Calculated properties

r²SCAN+rVV10 gives single Li atom on suspended single-layer 1T-HfS2 with one V_S in the top face (at the transition state for passing through) a height above the sheet's mid-plane of -0.15 Å, a Bader charge of Li of 0.84 e, a Hirshfeld moment of Li of 0.00 μB, a net spin moment of 1 μB, a shortest Li-S distance of 2.27 Å and a shortest Li-Hf distance of 2.60 Å.
r²SCAN+rVV10 predicts that the reaction O-SiH(NMe2)2* + O → O-Si(NMe2)2* + OH (hydrogen abstraction by a radical; following O-H* + SiH(NMe2)3 → O-SiH(NMe2)2* + HNMe2; the grafted Si is bonded to one O of the surface) on silanol-terminated SiO2(101) in the α-cristobalite structure, α_OH = 4.9 OH/nm² (single silanols only) (1.63 nm² cell) (remark: not checked against measurements; other bonds change too) has a reaction energy (from the separated reactants to the separated products) of -0.89 eV.
r²SCAN on HSE06 geometries predicts that substitutional P on the Si site (PSi) in tetragonal HfO4Si (I41/amd) (charge -2, spin 1/2, about C1 symmetry) (remark: this charge is never the stable one) has a net spin on all the Hf atoms of 0.07 electrons, a net spin on all the O atoms of 0.38 electrons, a net spin on all the P atoms of 0.51 electrons and a net spin on all the Si atoms of 0.04 electrons.
rev-vdW-DF2//r²SCAN+rVV10 predicts that the etch step (*Si)SiH2F + H2O(g) → *SiH + SiH2F(OH)(g) (H2O breaking the last Si-Si back bond) on (111) surface of silicon with every outermost atom terminated by a single hydrogen atom (1.15 nm² cell) (remark: not checked against measurements) has an adsorption energy before reaction (negative if bound) of -0.20 eV, a reaction energy (from the separated reactants to the separated products) of -0.75 eV, a reaction energy (from the separated reactants to the adsorbed products, before desorption) of -0.95 eV and a desorption energy of the gaseous product of 0.20 eV.